Computed values

When Sr2Cu3O5 (space group Immm) is calculated with DFT-LDA, the density of states within about 0.4 eV of the Fermi level is 0.479 states/eV per atom.

When V5W3 (space group Cmmm) is calculated with HSE06 hybrid DFT, the bulk modulus is 250 GPa.

We ran SevenNet-l3i5 (machine-learned potential) on the (110) surface of Ru (space group Fm-3m) (4.0 Å film) and found that its surface energy is 3.09 J/m2.

We ran rev-vdW-DF2 on Mg2Ac2Ge2IBr (space group P2/m) and found that its density is 5.510 g/cm³, its mean distance to the nearest neighbour is 2.998 Å, its lattice constant a is 7.899 Å, its lattice constant b is 4.567 Å, its lattice constant c is 14.48 Å and its β of the conventional cell is 99.42 °.

When Al_Ge in CaYPd5Ge2 (space group P4/mmm) (substitution level 1/8) is calculated with r²SCAN+SOC, the substitution energy is -0.21 eV.

We ran revTPSS on the RuAl2(0 0 1) surface (space group I4/mmm) (4.2-Å-thick slab) and found that its surface energy is 1.94 J/m2.

When a slab cut parallel to the (100) plane of Ti2NbC (film thickness ~10 Å, plane indexed on the ordered lattice) is calculated with HSE06 hybrid DFT, the density of states within about 0.2 eV of the Fermi level is 0.713 states/eV per atom.

We ran r2SCAN meta-GGA on the (110) surface of TiRu5Si4 (space group P4/mmm) (6.2 Å film) and found that its surface energy is 1.91 J/m2.